## argutite (GeO2), Ga dopant on a Ge site
DD-RSH-CAM results
displacement of Ga from the lattice site in charge state +1: 0.22 Å